{"formula": "a-HfO2 slab with 6.7 surface OH per nm²", "case": "reaction Hf(NMe2)4 → HfC8H24N4(H)* (in which the surface's O-H bond parts, with what it took from the surface in brackets; Hf(NMe2)4 = tetrakis(dimethylamido)hafnium) at a full inhibitor layer of FC6H4NH2 (bound by FC6H4NH2 + OH* → C6H5NF* + H2O; 3.3 per nm²), 1.19 nm² cell, gas at 10 Pa", "xc": "transition-state theory on optB88-vdW//r²SCAN+rVV10", "remark": "not checked against measurements; one patch of a glass that a learned potential made; with estimated vibrations", "log10 of the rate constant of the reaction from the adsorbed state in s⁻¹ (250 °C)": 5.5}
{"formula": "amorphous SiO2 with 4.1 OH per nm²", "case": "reaction O-H* + Ru(EtCp)2 → O-Ru(EtCp)* + EtCpH (Ru(EtCp)2 = bis(ethylcyclopentadienyl)ruthenium) at a full inhibitor layer of phenylphosphonic acid (bound by PhPO3H2 + OH* → PC6H6O3* + H2O; 3.4 per nm²), 1.45 nm² cell, gas at 10 Pa", "xc": "transition-state theory on optB88-vdW//r²SCAN+rVV10", "remark": "not checked against measurements; a structure isn't fully relaxed; from a constrained structure, not a true saddle; one patch of a glass that a learned potential made; the slab has a lower form; with estimated vibrations", "log10 of the rate constant of the reaction from the adsorbed state in s⁻¹ (250 °C)": -86.0}
{"formula": "clean W(110) surface", "case": "reaction HfCp(NMe2)3 → Hf(C5H5)(NMe2)2* + NMe2* (HfCp(NMe2)3 = (cyclopentadienyl)tris(dimethylamido)hafnium) at a full inhibitor layer of octylphosphonic acid (bound by OctPO3H2 → PC8H18O3* + ½ H2; 5.4 per nm²), 1.48 nm² cell, gas at 10 Pa", "xc": "transition-state theory on r²SCAN+rVV10", "remark": "not checked against measurements; a structure isn't fully relaxed; a surface atom is drawn up, over an unknown barrier; from a constrained structure, not a true saddle; its electronic state is in doubt; with estimated vibrations", "log10 of the rate constant of the reaction from the adsorbed state in s⁻¹ (250 °C)": -125.6}